1. thermal ALD of CoSi2 on Si-terminated CoSi2(111) from Co2(CO)8, then SiH3N(CH3)2, doses: 10 Pa for 2 s then 100 Pa for 10 s, with 5 s purges: a mean-field microkinetic model on rev-vdW-DF2 (worse than guessing on published processes) (remark: this model missed its lab check; growth from the precursor alone may be false; the model has no sink for the precursor's carbon, so any that stays limits growth; saturation is unsure, as dense layers rebuild the surface; no growth of CoSi2, with solid C favoured; that may be false, as this functional puts deposition too far uphill) net per-cycle Co growth at 200 °C 0.00 atoms/nm², net per-cycle Si growth at 200 °C 0.00 atoms/nm²